* hexagonal HfNbC₂ (P-6m2, hexagonal): SevenNet-l3i5 (machine-learned potential) elastic constant C44 145.7 GPa, Poisson's ratio (Hill average) 0.294, longitudinal speed of sound in a polycrystal 6.799 km/s, transverse speed of sound in a polycrystal 3.675 km/s, elastic Debye temperature 534.2 K